According to PET-MAD-S 1.6 (machine-learned potential), Cs4In4Po3Te (space group Cm) has an incompressibility of 17 GPa.
According to MACE-MPA-0 (machine-learned potential), CdB2GeO6 (space group R-3) has an incompressibility of 136 GPa.